Computed values

r²SCAN gives a regular Si-Si bond with added H and F near the interface of SiO2 on Si0.75Ge0.25(001) strained to Si (within Si₀.₇₅Ge₀.₂₅, 1.6 Å from interface no. 1) (remark: one site in one model; shallow levels aren't counted; its depth differs with its charge) a lowest-energy charge state over the entire Si₀.₇₅Ge₀.₂₅ bandgap of 0.00 e.